1. GaN(10-10)-supported Pt_3 cluster (bare support), energetically preferred flat adsorption geometry: r2SCAN+rVV10 shortest Pt-Pt distance within the cluster 2.59 Å, shortest distance to a surface N atom 2.04 Å, net Bader charge on the cluster -0.37 e, net Hirshfeld spin moment on the cluster 1.5 μB, adhesion energy against the free cluster frozen in this shape (positive if bound) 8.25 eV
2. Pt_6 cluster on the bare (0001) surface of θ-TaN with Ta as the outermost layer, most stable three-dimensional or standing geometry: PBEsol shortest Pt-Pt distance within the cluster 2.59 Å, shortest distance to a surface Ta atom 2.56 Å, net Bader charge on the cluster -4.05 e, net Hirshfeld spin moment on the cluster 0.0 μB, adhesion energy against the free cluster frozen in this shape (positive if bound) 25.92 eV
3. adsorbed Pt cluster of size n = 6 on Al(111), most stable three-dimensional or standing geometry: r2SCAN+rVV10 shortest Pt-Pt distance within the cluster 2.64 Å, shortest distance to a surface Al atom 2.34 Å, net Hirshfeld spin moment on the cluster 0.0 μB, adhesion energy against the free cluster frozen in this shape (positive if bound) 20.93 eV
4. Pt_6 on clean β-Mo2N(001), energetically preferred flat adsorption geometry: PBEsol shortest Pt-Pt distance within the cluster 2.54 Å, shortest distance to a surface Mo atom 2.53 Å, net Bader charge on the cluster -2.89 e, net Hirshfeld spin moment on the cluster 0.0 μB, adhesion energy against the free cluster frozen in this shape (positive if bound) 22.58 eV
5. Pt_4 on TiN(111):O, with O in all sites of the next N layer, most stable three-dimensional or standing geometry: r2SCAN+rVV10 (remark: an idealized termination) shortest Pt-Pt distance within the cluster 2.53 Å, shortest distance to a surface O atom 2.09 Å, net Bader charge on the cluster 0.71 e, net Hirshfeld spin moment on the cluster 2.9 μB, adhesion energy against the free cluster frozen in this shape (positive if bound) 3.67 eV